At the PBEsol on r2SCAN geometries level, Ga dissolved in CuAl₂ (space group I4/mcm, No. 140) (Δμi ≤ 0 and vacancy E_f ≥ 0 as the only bounds on the rich limits, no limits from other compounds) (remark: the same calculation in r2SCAN missed its lab check; this route is in doubt) shows an equilibrium activation energy for diffusion by the Al vacancy mechanism, relative to its most stable site (Cu-rich limit) of 1.80 eV and an equilibrium Ea for Al-vacancy-assisted diffusion from the ground-state site, Al-rich of 2.06 eV. At the RPBE on r2SCAN geometries level, Ru dissolved in TiAl₃ (space group I4/mmm, No. 139) (Δμi ≤ 0 and vacancy E_f ≥ 0 as the only bounds on the rich limits, no limits from other compounds) (remark: the same calculation in r2SCAN missed its lab check; this route is in doubt) shows an equilibrium activation energy for diffusion by the Al vacancy mechanism, relative to its most stable site (Ti-rich limit) of 2.50 eV and an equilibrium Ea for Al-vacancy-assisted diffusion from the ground-state site, Al-rich of 4.81 eV. According to r²SCAN, Ag dissolved in Al₃Sc (space group Pm3̄m, No. 221) (Δμi ≤ 0 and vacancy E_f ≥ 0 as the only bounds on the rich limits, no limits from other compounds) (remark: this method missed its lab check) has an equilibrium Ea for Al-vacancy-assisted diffusion from the ground-state site, Al-rich of 2.68 eV and an equilibrium activation energy for diffusion by the Al vacancy mechanism, relative to its most stable site (Sc-rich limit) of 2.03 eV.